Simulation summary

Compound	Space group	Case	Theory	Remark	Calculated band gap [eV]	experimental value
Mo2GaC	R3m	-	HISS	-	0.00	Mo2GaC (MAX phase): band gap 0 eV (a metal, no gap)
TaCuGe	P6_3/mmc	-	SOGGA	-	0.00	-
LN-type zinc tin trioxide	-	+2.25% strain along the [0001] axis, no transverse cell relaxation	DD-r2SCANH	-	3.88	unstrained ZnSnO3 (R3c): band gap 3.4 eV
PNO2F6	C2/m	at p = 3 GPa	TASK	-	4.48	-
MgBiSbF8	Cm	-	HSE06+D3(BJ)	-	5.83	-
Al3Si	Pm-3m	at the lattice parameters of Al3Ge	hybrid DFT (HSE06)	-	0.00	-
ordered Ga2.5Al0.5N2Sb	Pmm2	-	DFT (r2SCAN)	-	0.00	-
Co2AlSi	Fm-3m	+1.6% (110) biaxial strain, out-of-plane dimension fixed	HISS	-	0.00	-
Ti3Mo2Ni	P4/mmm	at the lattice parameters of Ti3Mo2Al	TPSS	-	0.00	-
RbBrCl2	R-3m	-	hybrid DFT (HSE06)	-	3.77	-
CaZrCl6	Fm-3m	-	DFT (PBEsol)	-	3.18	-
ordered MgGa1.5Al0.5O4	R3m	(0001) in-plane biaxial strain of -0.75%	DFT (LDA)	-	3.15	-
TeSe2	C2	-2.25% biaxial strain in the (010) plane	DFT (LDA)	doubtful: it relaxed to a cell whose proportions differ from the given one's by over 8%	0.00	-
Mg2CdO3	P-3m1	-	GW (G₀W₀@r2SCAN)	-	4.06	-
BeZnS2	I-42d	-	DFT (r2SCAN)	-	3.58	-
Rb2GeAs2	Ibam	-	hybrid DFT (HSE06)	-	1.55	-
ZnPtSn	F-43m	at the lattice parameters of MgPtSn	DFT (PBEsol)	-	0.00	-
ZnTlAlSe3Te	P1	-1.5% biaxial strain in the (001) plane	DFT (r2SCAN)	-	0.79	-
Ba2Rh2Zn	R-3m	-	DFT (LDA)	-	0.00	-
MnP-type platinum monosilicide	-	+2% strain along the [001] axis, no transverse cell relaxation	hybrid DFT (HSE06)	-	0.00	unstrained PtSi (B31, Pnma): band gap 0 eV (a metal, no gap)
SrLaPSe	R3m	+1.6% (0001) biaxial strain, out-of-plane dimension fixed	vdW-DF2	-	1.28	-
BeCu2Cl4	I-42m	-	DSH	-	6.22	-
CaTlO6I	P312	-	CAM-B3LYP	-	6.20	-
Cu2SnCl6	R3	(0001) in-plane biaxial strain of +3%	r2SCAN+D3(BJ)-ATM+SOC	-	0.86	-